bare Ru(0001) surface, surface Ru atom (bonded to 9 Ru, and to F of the adsorbate; level with the adsorbate-free surface's top heavy atom; one of 3 alike) beside intact adsorbed HfF4, surface coverage 0.99 nm⁻²
functional: r²SCAN ΔSCF on r²SCAN+rVV10 geometries
remark: its lab check passed, but had no case like this
BE(Ru 3d5/2) relative to the Fermi edge with single-line experimental calibration: 279.82 eV
binding energy offset of the ruthenium 3d5/2 photoemission peak from the substrate's own peak: -0.17 eV
initial-state Ru 3d5/2 chemical shift referenced to the substrate signal: -0.10 eV
Ru 3d5/2 XPS shift due to final-state effects, measured from the substrate's own peak: -0.07 eV